Calculated properties

Q: What does LDA give for ordered CdS₀.₁₂₅Se₀.₈₇₅ (Pm, #6)?
A: The electron effective mass is 0.05 m_e.

Q: What does rigid-ion Morse (force field) give for MgZn2O3 (I-4m2) (+1.2% biaxial strain in the (001) plane)?
A: The volume is 12 Å³/atom.

Task: estimate the PET-MAD-S 1.6 (machine-learned potential) result for Hf₂VTaSi₄ (Pmmm, #47) (remark: without LO-TO splitting).
Answer: highest zone-center phonon 380 cm-1

Q: What does GGA-PBE give for Lu2ScTl9 (P-3m1)?
A: The lattice constant a is 6.685 Å, the lattice constant c is 8.226 Å, the density is 11.65 g/cm³ and the mean distance to the nearest neighbour is 3.328 Å.

Q: What does PET-OMat-S+D3(BJ) (machine-learned potential) give for W4Se7Te (Pm) (-0.8% biaxial strain in the (001) plane)?
A: The volume is 20 Å³/atom.

Q: What does r²SCAN give for AgCu₂Al₃ (Fmm2, #42) (biaxially strained by +0.8% in the (001) plane)?
A: The volume is 15 Å³/atom.

Q: What does rigid-ion Morse (force field) give for ordered Sn₀.₅Si₀.₅O₂ (C2/m, #12)?
A: The highest zone-centre vibration of the computed cell is 1004 cm⁻¹ and the energy relative to the Pmn21 order is 13.28 meV/atom.

Q: What does TPSS give for Nb2GeAs (P63/mmc)?
A: The calculated band gap is 0.0 eV.

Q: What does PBE+D3(BJ) give for ReVS₂Se₂ (P-6m2, #187)?
A: The magnetic moment is 0.2 μB/atom.

Task: estimate the SevenNet-l3i5 (machine-learned potential) result for Ru₂NiAl (Fm-3m, #225).
Answer: longitudinal speed of sound in a polycrystal 5.838 km/s, transverse speed of sound in a polycrystal 2.483 km/s and elastic Debye temperature 355.7 K

Task: estimate the GGA-PBEsol result for Ba₂TiZrO₆ (P4/mmm, #123) (remark: doubtful).
Answer: hole mass (harmonic mean over directions) 1.276 m_e

Task: estimate the PBE+D3(BJ) result for chalcopyrite CdGeAs₂ (I-42d, #122).
Answer: calculated band gap 0.0 eV
When it is measured, the band gap is 0.53 eV.